Simulation summary

We ran r²SCAN+rVV10 on a neutral S atom on P's site in H-covered InP(001), 2×2 reconstructed (one H on each dimer, 1.39 nm² cell) (remark: includes a rearrangement of the surface) and found that its mean length of the S atom's bonds to the host (in the top atomic layer (a covered site)) is 2.63 Å and its mean length of the S atom's bonds to the host (in the top atomic layer (a threefold site next to one anion)) is 2.49 Å.

When the reaction S (adatom) + Si (top layer) → S (top layer) + Si (adatom) (incorporation of an adatom) on clean Si(001)-2×1 (2.36 nm² cell) is calculated with r²SCAN+rVV10, the average S adatom–substrate bond length is 2.17 Å and the ⟨r⟩ of the S–host bonds with S embedded in the topmost layer is 2.33 Å.